DFT results

HSE gives a Ge atom (bonded to 3 Ge at 2.46 to 2.51 Å; 0.0 Å from the defect's centre; 0.4 Å into the Ge from the interface) at a Ge dangling bond (backed by three Ge) (charge 0; spin moment 1 μB; 0.4 Å into the Ge from the interface) in a stack of HfO₂ layer on the (001) surface of germanium (remark: one small model of the interface; includes a wider rearrangement of the stack) a germanium partial atomic charge (IAO scheme, ground state) of 0.10 e.